Computed values

| crystal | symmetry | system | method | remark | result |
|---|---|---|---|---|---|
| HfZrO4 | Pc | N on O's site next to W on Hf's site, polar orthorhombic phase, Hf and Zr in alternate (001) planes, charge 0, spin 1/2, on the O site with 2 Hf and 1 Zr at a mean 2.11 Å, about C1 symmetry, nucleus: O with 1 W at 1.99 Å and 2 Zr at 2.06 to 2.20 Å, 1.99 Å from the atom with the most spin | DD-PBE0 on HSE06 geometries | - | ¹⁷O A_iso 0.58 MHz; A_dip(¹⁷O) (A∥ = A_iso + 2A_dip) -6.49 MHz; ¹⁷O quadrupolar coupling constant C_Q -3.22 MHz; spin-up minus spin-down electron count in the atom's Voronoi cell 0.055 electrons |
| bilayer MgI2 with parallel AbC AbC stacking | - | bottom-up stacking notation, uppercase anions | rev-vdW-DF2 with spin-orbit coupling | not checked against measurements | Γ-point valence band edge referenced to the upper vacuum level -6.169 eV; layer 1 contribution to the VBM (layers counted from the bottom) 50 %; layer 2 contribution to the VBM (layers counted from the bottom) 50 %; conduction band edge at M with respect to the vacuum level above the slab -2.957 eV; layer 1 contribution to the CBM (layers counted from the bottom) 50 %; layer 2 contribution to the CBM (layers counted from the bottom) 50 % |
| HfAl2O5 glass | - | reaction Hf-O + HBr → Hf-Br + H-O of one molecule with one Hf-O bond, site: 2.11 Å Hf–O bond (typical), attacked Hf CN 7 (O), leaving O with 2 Al and 1 Hf neighbours at 100° and 101° to the bond, end point of the reaction | r2SCAN+rVV10 | a learned potential made the glass; other bonds change too; the molecule falls apart with no barrier; the attacked bond doesn't fully break | Hf···O separation of the attacked centre and the leaving atom 2.46 Å; separation between the Hf under attack and the incoming molecule's Br 2.64 Å; distance between the Br of the molecule and the transferred H 2.67 Å; distance d(O–H) between the leaving and transferred atoms 0.98 Å |
| gas-phase abstraction Pt(MeCp)(CH3)3 + CF3 → Pt(cyclo[C(CH2)CHCHCHCH])(CH3)3 + CHF3 | - | - | transition-state theory with Eckart tunneling on PW6B95-D3(BJ)//ωB97X-D3(BJ) | not checked against measurements | log10(k_∞/cm³ molecule⁻¹ s⁻¹) at 100 °C -16.9; log10(k_∞/cm³ molecule⁻¹ s⁻¹) at 200 °C -16.5; log10(k_∞/cm³ molecule⁻¹ s⁻¹) at 300 °C -16.1; log10(k_∞/cm³ molecule⁻¹ s⁻¹) at 400 °C -15.8 |
| cubic Sc2O3 | - | Na on Sc's site, on the 8a site with 6 O neighbours at a mean 2.12 Å, with the pure elements as reservoirs | rev-vdW-DF2 with HSE06 band edges | not checked against measurements | formation energy for E_F in the middle of the band gap 5.64 eV; most stable charge state with the Fermi level at midgap -2 e |
| α-cristobalite SiO2(101) with 4.9 single silanols per nm² | - | band of the Si-O stretch of O bonded to Hf and Si (mixed with the Hf-O stretch of O bonded to Hf and Si; one mode per cell) at the reacting site before the step O-HfCl3* + H2O2 → O-HfCl2(OOH)* + HCl (earlier: HfCl4 binds at O-H and loses Cl as HCl), 1.6 nm² cell | rev-vdW-DF2 | - | average bond length for the stretching mode 1.631 Å |
| tetragonal (P42/nmc) ZrO2:La with La at a cation-site fraction of 6.25% and compensating V_O at an O-site fraction of 1.56% | - | Zr30La2O63 SQS supercell, one configuration, matched to the polar phase's (111) plane at +1% biaxial strain, own lowest-energy orientation | r2SCAN+rVV10 | this method missed its lab check | energy relative to the polar o-phase (Pca2_1) film 0.9 meV per formula unit |
| rhodium monosilicide (RhSi) | Pnma | interstitial iridium (Ir_i) diffusion, lattice parameters b < a < c | optB86b-vdW on r2SCAN geometries | not checked against measurements | activation energy for migration in the [010] direction 1.30 eV; migration energy for three-dimensional diffusion 2.24 eV; dissolution energy of Ir at the rate-limiting saddle point (reference: bulk iridium) 4.07 eV; ΔE (true interstitial − most stable form, on a host atom's site) 0.27 eV; direct interstitial hopping barrier (no intermediate substitutional configuration) 1.84 eV |
| Si2N2O/Si(001) | - | Si atom (bonded to 3 O at 1.63 to 1.66 Å and 1 Si at 2.47 Å; 1.4 Å from the defect's centre; 1.3 Å into the amorphous Si2N2O from the interface) at an O vacancy (charge 0; 0.1 Å into the Si from the interface) in a stack | PBEsol ΔSCF on HSE06 geometries | atoms' shifts narrowly missed their lab check; one small model of the interface; the frozen core made Si's shifts 12% too large in test molecules; includes this model's interface dipole | ΔBE(Si 2p) vs. the interior mean of defect-free Si 2.68 eV; initial-state term of the Si 2p XPS chemical shift, measured from the mean peak position within the Si layer of the defect-free model 1.61 eV; final-state contribution to the Si 2p core-level shift relative to the mean line inside defect-free Si 1.07 eV |
| reaction SiCl4* → SiCl3* + Cl* on Si-terminated IrSi(011) (axes b < a < c) precovered with 3.8 PF3 per nm² | - | 1.57 nm² of surface per periodic cell | rev-vdW-DF2 | this method missed its lab check on clean surfaces' barriers | reaction barrier measured from the adsorbed reactant 1.47 eV; transition-state energy referenced to the vapor-phase reactant 1.07 eV; transition-state destabilization relative to the clean surface, both energies referenced to the gas (positive = less stable) 0.72 eV |
| NH2NH* fragmentation step giving NH2* + NH* on an Pt(111) slab | - | - | optB88-vdW//rev-vdW-DF2 | not checked against measurements | reaction energy with each species adsorbed separately -0.76 eV |
| *Al(CH2CHCH2)(CH3)2 → *Al(CH3)2 + *CH2CHCH2 on the Al-terminated (100) facet of NiAl | - | - | rev-vdW-DF2 | this method missed its lab check; no saddle was found on the path; further bonds break past the saddle | barrier along the proposed path, relative to the adsorbed reactant 0.15 eV; top of the proposed energy profile, with the gas-phase reactant as the zero of energy -2.51 eV |
| H/Ru(0001) (1 ML, fcc hollow) | - | intact adsorbed CH3, coverage 0.99 × 10¹⁴ cm⁻² | r2SCAN on r2SCAN+rVV10 geometries | at best metastable, as a reacted form is lower | work function after adsorption 4.88 eV |
| β-Si3N4 (0001) with surface densities of 6.0 nm⁻² for NH2 and 6.0 nm⁻² for NH | - | C atom (in a molecule with no bond to the surface; bonded to 2 H and 2 C; one of 2 alike) of intact adsorbed BuOH, coverage 0.67 × 10¹⁴ cm⁻² | r2SCAN ΔSCF on r2SCAN+rVV10 geometries | its lab check passed, but had no case like this | C 1s core-level binding energy (CLBE, from the surface's pre-adsorption vacuum level, aligned to one measured peak) 289.22 eV |
| aqueous oxidation of the Ge-Ge bond of Ge(OGeH3)3-GeH3 (a cluster model of germanium under its native oxide) by HO2⁻ | - | 3 extra explicit H2O, [etchant] = 1 M, multistep oxidation pathway | PBE0-D3(BJ)/SMD//B3LYP-D4 | this method missed its lab check | G_rel of the reactant complex (RC) at 25 °C, with the infinitely separated reactants set to zero 16.0 kJ/mol; first transition-state free energy referenced to the reactants at infinite separation (germanium–oxygen bond formation, 25 °C) 28.3 kJ/mol; free energy ΔG of the reaction intermediate referenced to infinitely separated reactants (adduct, 25 °C) 13.8 kJ/mol; ΔG‡ of TS2 measured from the separated reactants at 25 °C (Ge–O formation with Ge–Ge and O–O scission) 63.5 kJ/mol; G(product complex) − G(separated reactants) at 25 °C -346.3 kJ/mol |
| diamond-cubic Ge | Fd-3m | As on Ge's site next to a vacancy of Ge, at the measured lattice, charge 0, spin 1/2, about Cs symmetry, nucleus: As with 3 Ge at 2.48 Å, part of the defect, 3.62 Å from the atom with the most spin | HSE | probably depends on the cell's size; sensitive to the k-mesh | ⁷⁵As NQCC -73.3 MHz; asymmetry of the EFG tensor 0.05; spin-up minus spin-down electron count in the atom's Voronoi cell 0.006 electrons; p contribution to the site's PAW-sphere spin magnetisation -0.001 electrons; d-projected spin magnetization within the atom's PAW sphere 0.001 electrons |
| a free-standing (001) film of 6 cation layers cut from monoclinic (P21/c) Hf0.5Zr0.5O2 | - | Hf and Zr in alternate planes, 2×1 cell, bare, doped with 1 Ce for Hf per 53 Å² cell, dopants in the middle layers | r2SCAN+rVV10 | not checked against measurements | mean doping-induced bond-vector change in cation layer 1 from the face with the higher pre-doping vacuum level 0.12 Å; mean doping-induced bond-vector change in cation layer 2 from the face with the higher pre-doping vacuum level 0.20 Å; mean doping-induced bond-vector change in cation layer 3 from the face with the higher pre-doping vacuum level 0.19 Å; mean doping-induced bond-vector change in cation layer 4 from the face with the higher pre-doping vacuum level 0.11 Å; mean doping-induced bond-vector change in cation layer 5 from the face with the higher pre-doping vacuum level 0.06 Å; mean doping-induced bond-vector change in cation layer 6 from the face with the higher pre-doping vacuum level 0.04 Å |
| wurtzite AlN | P63mc | Li on Al's site next to Y on Al's site, charge -2 | r²SCAN | such values missed their lab check, which had only other elements | mean Al 2p BE shift vs. defect-free bulk in the initial-state approximation (2 atoms 2.8 Å from the defect centre, lower-valued of 2 groups at this distance) -1.28 eV; Al 2p BE(defective) − BE(pristine), initial state only, 2-atom mean for the higher-valued of 2 kinds of site at 2.8 Å from the defect centre -1.16 eV; initial-state shift in Al 2p core-electron binding energy (ΔCEBE) from its perfect-crystal value, for a single atom 3.6 Å from the defect center -0.72 eV; average change in aluminum 2p binding energy from its perfect-crystal value for 2 atoms 4.0 Å from the defect center (initial-state approximation) -1.15 eV; average change in aluminum 2p binding energy from its perfect-crystal value for 2 atoms 4.2 Å from the defect center (initial-state approximation) -1.11 eV |
| magnesium aluminium oxide spinel | Fd-3m | phosphorus-for-aluminum substitution (P_Al) | HSE | - | shortest P–O bond length, q = +2 1.73 Å; off-center displacement of P (charge state +2) 0.00 Å; shortest P–O bond length, q = 0 1.69 Å; off-center displacement of P (charge state 0) 0.19 Å |
| boron nitride (BN) | F-43m | titanium-for-boron substitution (Ti_B), N↑ − N↓ equivalent to 0 μB at q = +1 and 1 μB at q = 0 | DD-r2SCAN | - | mass-weighted displacement ΔQ between charge states +1 and 0 0.52 amu^½ Å; largest atom displacement on changing charge state, +1/0 0.05 Å |
| fluorinated monoclinic HfO2(001) with 7.6 × 10¹⁴ bridging F atoms/cm² | - | surface Hf atom (bonded to 5 O and 2 F, and to O of the adsorbate; 1.4 Å below the adsorbate-free surface's top heavy atom) beside adsorbed atomic O, coverage 0.95 × 10¹⁴ cm⁻² | r2SCAN+rVV10 | one of several forms of this termination; the surface is metastable, as it has a lower form | shortest Hf-O bond distance 2.09 Å; maximum bond distance r_max(Hf–O) 2.27 Å; shortest Hf-F bond distance 2.10 Å; maximum bond distance r_max(Hf–F) 2.14 Å; d(Hf–O_ads) 2.07 Å |
| dicobalt silicide (Co2Si) | Pnma | randomly distributed Si vacancies, 9% Si-site defects, equivalent to 3.1 in every 100 lattice sites, spins initialized ferromagnetically | GGA-PBEsol | - | smallest nearest-neighbour separation between silicon atoms 2.93 Å; shortest Si–Co distance 2.23 Å; smallest nearest-neighbour separation between cobalt atoms 2.32 Å |
| wurtzite GaN alloyed with Zn and Sn at 8.33% and 8.33% of the cation sites, respectively | - | stress-free, single Ga40Zn4Sn4N48 special quasirandom structure, lowest-barrier path found without constraints for polarization reversal in 48 formula units | LDA | not checked against measurements | polarization switching barrier 115.2 meV per formula unit |
| reaction Al(CH3CH(CH2)CH3)3Cl* + Ni(tmeda)Cl* → Ni(CH3CH(CH2)CH3)(tmeda)Cl* + Al(CH3CH(CH2)CH3)2Cl* on Al-terminated Ni2Al3(10-11) | - | tmeda: tetramethylethylenediamine | RPBE//rev-vdW-DF2 | only an estimate, as no saddle converged; further bonds break past the saddle | activation energy relative to the separately adsorbed reactants 2.94 eV |
| layered hexagonal AlN alloyed with Mg and Mo (6.25% and 2.08% of the cation sublattice, respectively), flat layers imposed | - | no applied stress, one SQS realization with cell contents Al44Mg3MoN48 | r2SCAN+rVV10 | - | Bader charge of Al (average) 2.53 e; Bader charge of Mg (average) 1.71 e; Bader charge of Mo (average) 2.31 e; Bader charge of N (average) -2.47 e |
| non-crystalline In-Ga oxide of metal composition In:Ga = 3:1 | - | Ga atom (bonded to 4 O; 3.74 Å from the defect) at an O vacancy (charge 0; the missing O was bonded to 3 In and 1 Ga; nearest metals In at 1.8 Å, In at 2.0 Å, Ga at 2.1 Å, In at 2.7 Å and Ga at 3.7 Å) | LAK on r2SCAN geometries | such values missed their lab check; a learned potential made the glass; it may ionize in a larger cell | ⁷¹Ga quadrupole coupling C_Q (eQV_zz/h) 22.7 MHz |
| gas-phase abstraction Rh(EtCp)(chd) + Br → Rh(cyclo[CH2CHCHCHCHCH])(EtCp) + HBr | - | chd: 1,3-cyclohexadiene | ωB97M-V//ωB97X-D3(BJ) | - | κ_Eck at 100 °C for the highest-lying TS 1; κ_Eck at 200 °C for the highest-lying TS 1; κ_Eck at 300 °C for the highest-lying TS 1; κ_Eck at 400 °C for the highest-lying TS 1 |
| elemental tantalum (Ta) | Im-3m | kink in the [001]-oriented step on the (110) surface, using the kinked (14 7 -1) surface without reconstruction, kink separation 11.5 Å, terraces of width 7.0 Å | LDA on rescaled PBEsol geometries | the same calculation in r2SCAN+rVV10 missed its lab check | kink formation energy E_k 271 meV; estimated mean separation of thermally excited kinks (25 °C, independent-kink approximation) 6400 nm; estimated mean separation of thermally excited kinks (200 °C, independent-kink approximation) 130 nm; estimated mean separation of thermally excited kinks (400 °C, independent-kink approximation) 18 nm |
| amorphous Ru50Ti50 with one added B atom | - | seeded in the largest open-volume sites and relaxed, site-averaged | RPBE on r2SCAN geometries | the same calculation in r2SCAN missed its lab check; a learned potential made the glass; single hops understate the barrier to diffusion | lowest single-hop migration barrier 0.75 eV |
| hydroxylated α-Al2O3(0001) with a bridging OH density of 15.3 nm⁻² | - | band of the Al-O stretch of OH bonded to two Al and Hf (the higher in wavenumber of 2 such; one mode per cell) at the reacting site after the step O-H* + O-HfCl3* → (O)2HfCl2* + HCl (earlier: HfCl4 binds at O-H and loses Cl as HCl), cell covering 1.4 square nanometres | rev-vdW-DF2 | the product may have lower forms | average bond length for the stretching mode 1.827 Å |
| RhAl | Pm-3m | Ir migration by the vacancy mechanism, starting from Ir on Al's site and a vacancy of Al, whose lowest pair has Ir moved to Rh's site | RPBE on r2SCAN geometries | not checked against measurements; the host rearranges differently round the pair and the lone vacancy | vacancy–solute binding energy, positive for attraction 0.24 eV |
| gaseous MnCp(CO)2(PH3)⁻ | - | doublet, in loosely held pieces, anion of: dicarbonyl(cyclopentadienyl)(phosphine)manganese | ωB97X-D3(BJ) | - | Mn partial atomic charge (Hirshfeld) -0.03 e; Hirshfeld spin population on the Mn atom 1.29 |